{"formula": "bcc Fe", "sg": "Im-3m", "case": "Pd substituting for Fe, 1 in 32", "xc": "DFT-PBEsol", "density of electronic states g(E) within roughly 0.4 eV on either side of the Fermi level [states/eV per atom]": 0.964, "spin polarization near the Fermi level [%]": 24.42, "net μ_spin per cell [μ_B]": 68.16, "largest local spin magnetic moment μ_spin [μ_B]": 2.299}
{"formula": "Ta2W2S3Se5", "sg": "P3m1", "case": "neutral S-on-W antisite (site 2 of 2), 36-atom cell, from the pure elements", "xc": "r²SCAN+rVV10", "ΔE_f [eV]": 4.67}
{"formula": "hafnium disulphide (HfS2)", "sg": "R-3m, No. 166", "xc": "r²SCAN+rVV10", "volume [Å3/atom]": 22.5}
{"formula": "LuAu3", "case": "(100) film, t ≈ 7 Å, outermost Au atoms replaced with Cu", "xc": "DFT-PBEsol", "mean NN distance [angstrom]": 2.704, "vertical height h between the lowest and highest atoms [angstrom]": 4.519, "nearest-neighbour distance from a substitution site to the rest of the slab [angstrom]": 2.737}